According to r²SCAN ΔSCF on HSE06 geometries, an O atom (bonded to 1 H at 0.98 Å and 2 In at 2.15 to 2.18 Å; bonded to the added H; 5.6 Å into the amorphous In2O3 from the interface) at Al on In's site with added H (charge +3; 4.1 Å into the amorphous In2O3 from the interface) in a stack of all-amorphous HfO2-on-In2O3 stack (remark: atoms' shifts narrowly missed their lab check; one small model of the interface; includes a wider rearrangement of the stack) has a core-level O 1s binding-energy shift (relative to the same atom without the defect) of 2.61 eV.